First-principles data

At the HSE06-D3(BJ)//r²SCAN+rVV10 with a ωB97M-V cluster correction level, the etch step (*Si)(*SiH)2SiH + HF(g) → (*SiH)2SiHF + *SiH (HF breaking the Si-Si back bond) on H-terminated Si(110) (one H per surface Si atom) (1.25 nm² surface cell) (remark: r2SCAN+rVV10 missed its lab check on barriers) shows a barrier height ΔE‡ above the adsorbed pre-reaction complex of 2.00 eV, a transition-state energy minus the sum of the isolated reactant energies of 1.90 eV and a reverse barrier of 2.54 eV.